Calculated properties

According to RPBE//rev-vdW-DF2, SiHCl3(ads) → SiHCl2(ads) + Cl(ads) on Si-terminated CoSi2(111) at an Cl precoverage of 9.0 nm⁻² (1.12 nm² surface supercell) (remark: the surface itself rearranges; the barrier may be too high, as the path starts above the reactants' lowest state; the saddle has no imaginary mode on a rigid slab; may include a further rebuilding of the surface; the saddle is mainly another motion than the bond's breaking; the reactant is unbound in this method, so this means little) has an activation barrier from the adsorbed reactant of 5.18 eV.
At the HSE06 ΔSCF on r2SCAN geometries level, a P–Sc defect pair (P_Si–Sc_Si) in 4H-SiC (4H polytype, charge 0, on the Si site with 4 C at 1.88 to 1.89 Å, atom: C with 1 P at 1.75 Å, 2 Si at 1.86 to 1.87 Å and 1 Sc at 2.14 Å, 1.7 Å from the defect) (remark: such values missed their lab check) shows a core-level C 1s binding-energy shift (relative to the same site in the perfect crystal) of -0.25 eV and a core-level C 1s binding-energy shift (relative to the mean over C's sites in the perfect crystal) of -0.28 eV.
At the HSE06 level, Fe on Si's site near the interface of pseudomorphic Si0.75Ge0.25 on Si(001) (2.1 Å deep in Si0.75Ge0.25, measured from interface 1, 4-fold coordinated by Si) (remark: one site in one model; one charge is only metastable) shows a transition level above valence band of Si0.75Ge0.25 (+1/0) of -0.11 eV, a transition level below conduction band of Si0.75Ge0.25 (+1/0) of 1.03 eV, a transition level above valence band of Si (+1/0) of 0.15 eV and a transition level below conduction band of Si (+1/0) of 0.98 eV.
At the TASK on r2SCAN+rVV10 geometries level, 2H-MoSe2 (space group P63/mmc) with W replacing 4.17% of the Mo atoms (6.7×10²⁰ cm⁻³) (bulk layered material, ordered neutral dopants, lattice constants fixed at pristine r2SCAN+rVV10 values, SOC neglected) (remark: not checked against measurements) shows an energy of the conduction valley at 0.25 of the way from K to H relative to the band edge (undoped host) of 0.032 eV, a change on doping in the energy of the conduction valley at 0.25 of the way from K to H relative to the band edge of 0.004 eV, a depth of the valence valley at K below the valence band edge (undoped host) of 0.330 eV and a change on doping in the depth of the valence valley at K below the valence band edge of -0.004 eV.